formula & system & method & remark & fraction of the band's vibrational character from the assigned motion [%] \\
\hline
OH-terminated α-cristobalite SiO$_{2}$(101) with 4.9 single Si-OH groups per nm² & band of the rock of CH2 bonded to two C (mixed with the skeletal bend at Ir bonded to four C and two O; Ir-C stretch of CH bonded to two C and Ir; the 5th highest in wavenumber of 5 such; one mode per cell) at the reacting site after the step O-H* + Ir(EtCp)(cod) → O-Ir(cod)* + EtCpH (cod = 1,5-cyclooctadiene), cell covering 1.6 square nanometres & r²SCAN+rVV10 & the product may have lower forms; less sure, as it couples to atoms that were held & 31 \\